formula; case; theory; remark; initial-state contribution to the Ga 1s binding energy shift from the average over Ga atoms in the defect-free film [eV]; Ga 1s binding energy shift without final-state effects, relative to the same atom in the absence of the defect [eV]
InGaZnO4 quenched into the amorphous state at 3 K ps⁻¹; "Ga atom (neighbours O at 1.81, 1.83 and 1.89 Å; H at 1.67 Å; nearest metal Zn at 3.01 Å; 1.67 Å from the defect) at an O vacancy holding two H (charge +2; as one H on metal and a hydroxyl; the missing O was bonded to 2 In and 1 Ga; nearest metals Ga at 1.9 Å, In at 2.0 Å, In at 2.3 Å, Ga at 3.3 Å and Zn at 3.6 Å)"; DFT-r2SCAN; "not checked against measurements; a learned potential made the glass; without the cell's charged background, about 0.2 eV higher per unit of positive charge; with the core hole its sign may differ"; 0.39; 0.43
a-Ga2O3; "Ga atom (bonded to 4 O; 3.22 Å from the defect) at interstitial H (charge -1; as H on metal; nearest metals Ga at 1.5 Å, Ga at 3.0 Å, Ga at 3.1 Å, Ga at 3.1 Å and Ga at 3.2 Å)"; DFT-r2SCAN; "not checked against measurements; a learned potential made the glass; usually not the lowest form at this charge; without the cell's charged background, about 0.2 eV higher per unit of positive charge; with the core hole its sign may differ"; 0.26; -0.03
amorphous In-Ga-Zn oxide (In:Ga:Zn = 5:1:6); "Ga atom (bonded to 4 O; 3.42 Å from the defect) at interstitial H (charge -1; as H on metal; nearest metals Zn at 1.7 Å, Zn at 1.8 Å, Zn at 2.7 Å, Zn at 3.1 Å and Zn at 3.2 Å)"; DFT-r2SCAN; "not checked against measurements; a learned potential made the glass; usually not the lowest form at this charge; without the cell's charged background, about 0.2 eV higher per unit of positive charge; with the core hole its sign may differ"; 0.40; -0.02
amorphous Ga-Zn-O with Ga:Zn = 5:1; "Ga atom (bonded to 5 O; 2.61 Å from the defect) at an O vacancy holding two H (charge 0; as two H on metals; the missing O was bonded to 2 Ga and 2 Zn; nearest metals Zn at 1.8 Å, Ga at 2.0 Å, Ga at 2.1 Å, Zn at 2.3 Å and Ga at 3.3 Å)"; DFT-r2SCAN; "not checked against measurements; a learned potential made the glass; with the core hole its sign may differ"; -0.45; -0.07
amorphous In-Ga-Zn oxide (In:Ga:Zn = 1:2:1); "Ga atom (bonded to 4 O; 2.79 Å from the defect) at interstitial H (charge -1; as a hydroxyl; nearest metals Ga at 2.4 Å, In at 2.5 Å, Ga at 2.8 Å, Ga at 2.9 Å and In at 3.0 Å)"; DFT-r2SCAN; "not checked against measurements; a learned potential made the glass; it may ionize in a larger cell; metals trap two of the electrons, and in HSE06 such forms are almost never as stable as charge +1; includes a lasting rearrangement of the glass; without the cell's charged background, about 0.2 eV higher per unit of positive charge; with the core hole its sign may differ"; 0.18; 0.07
amorphous oxide with a metal composition of In:Ga:Zn = 1:3:2; "Ga atom (bonded to 5 O; 2.62 Å from the defect) at an O vacancy holding two H (charge +2; as one H on metal and a hydroxyl; the missing O was bonded to 2 In, 1 Ga and 1 Zn; nearest metals Ga at 1.7 Å, In at 2.2 Å, Zn at 2.6 Å, In at 2.7 Å and Ga at 3.7 Å)"; DFT-r2SCAN; "not checked against measurements; a learned potential made the glass; without the cell's charged background, about 0.2 eV higher per unit of positive charge; with the core hole its sign may differ"; 0.21; 0.41
amorphous In-Ga oxide (In:Ga = 1:1); "Ga atom (bonded to 4 O; 2.80 Å from the defect) at interstitial H (charge -1; as a hydroxyl; nearest metals In at 2.4 Å, In at 2.5 Å, Ga at 2.8 Å, In at 2.9 Å and In at 3.0 Å)"; DFT-r2SCAN; "not checked against measurements; a learned potential made the glass; it may ionize in a larger cell; metals trap two of the electrons, and in HSE06 such forms are almost never as stable as charge +1; includes a lasting rearrangement of the glass; without the cell's charged background, about 0.2 eV higher per unit of positive charge; with the core hole its sign may differ"; 0.12; -0.07
amorphous In-Ga-Zn oxide (In:Ga:Zn = 2:1:2); "Ga atom (bonded to 4 O; 3.74 Å from the defect) at an O vacancy (charge 0; the missing O was bonded to 1 In and 2 Ga; nearest metals Ga at 1.2 Å, In at 1.9 Å, Ga at 2.1 Å, Ga at 3.3 Å and Zn at 3.4 Å)"; DFT-r2SCAN; "not checked against measurements; a learned potential made the glass; it may ionize in a larger cell; with the core hole its sign may differ"; 0.03; -0.04
amorphous In-Ga-O with In:Ga = 1:5; "Ga atom (bonded to 5 O; 3.84 Å from the defect) at interstitial H (charge +1; as a hydroxyl; nearest metals Ga at 2.4 Å, Ga at 2.6 Å, In at 2.7 Å, Ga at 2.9 Å and Ga at 3.6 Å)"; DFT-r2SCAN; "not checked against measurements; a learned potential made the glass; without the cell's charged background, about 0.2 eV higher per unit of positive charge; with the core hole its sign may differ"; -0.34; 0.03
amorphous In-Ga oxide (In:Ga = 3:1); "Ga atom (bonded to 4 O; 4.00 Å from the defect) at an O vacancy (charge +2; the missing O was bonded to 4 In; nearest metals In at 2.4 Å, In at 2.5 Å, In at 2.6 Å, In at 3.1 Å and In at 3.2 Å)"; DFT-r2SCAN; "not checked against measurements; a learned potential made the glass; includes a lasting rearrangement of the glass; without the cell's charged background, about 0.2 eV higher per unit of positive charge; with the core hole its sign may differ"; -0.03; 0.06
amorphous In-Ga-Zn oxide (In:Ga:Zn = 2:3:1); "Ga atom (neighbours O at 1.81, 1.81, 1.83 and 1.94 Å; nearest metal Zn at 2.79 Å; 2.73 Å from the defect) at an O vacancy (charge +2; the missing O was bonded to 2 Ga and 1 Zn; nearest metals Zn at 1.6 Å, Ga at 2.4 Å, Ga at 2.7 Å, Zn at 3.5 Å and Ga at 3.5 Å)"; DFT-r2SCAN; "not checked against measurements; a learned potential made the glass; without the cell's charged background, about 0.2 eV higher per unit of positive charge; with the core hole its sign may differ"; 0.19; 0.65
amorphous In-Ga-O with In:Ga = 2:1; "Ga atom (bonded to 4 O; 3.23 Å from the defect) at an O vacancy holding one H (charge -1; as H on metal; the missing O was bonded to 2 In and 1 Ga; nearest metals In at 1.4 Å, In at 1.9 Å, Ga at 2.2 Å, In at 3.4 Å and In at 3.4 Å)"; DFT-r2SCAN; "not checked against measurements; a learned potential made the glass; metals trap two of the electrons, and in HSE06 such forms are almost never as stable as charge +1; without the cell's charged background, about 0.2 eV higher per unit of positive charge; with the core hole its sign may differ"; -0.11; -0.09
amorphous oxide with a metal composition of In:Ga:Zn = 2:2:1; "Ga atom (bonded to 4 O; 3.48 Å from the defect) at interstitial H (charge -1; as H on metal; nearest metals Ga at 1.6 Å, In at 2.7 Å, Zn at 2.8 Å, In at 3.1 Å and Ga at 3.5 Å)"; DFT-r2SCAN; "not checked against measurements; a learned potential made the glass; usually not the lowest form at this charge; includes a lasting rearrangement of the glass; without the cell's charged background, about 0.2 eV higher per unit of positive charge; with the core hole its sign may differ"; -0.19; -0.07
amorphous oxide with a metal composition of In:Ga:Zn = 2:1:1; "Ga atom (bonded to 6 O; 3.95 Å from the defect) at an O vacancy holding two H (charge 0; as two H on metals; the missing O was bonded to 1 In, 1 Ga and 2 Zn; nearest metals In at 1.9 Å, Ga at 2.0 Å, Zn at 2.1 Å, Zn at 2.2 Å and Zn at 3.6 Å)"; DFT-r2SCAN; "not checked against measurements; a learned potential made the glass; with the core hole its sign may differ"; -0.04; -0.10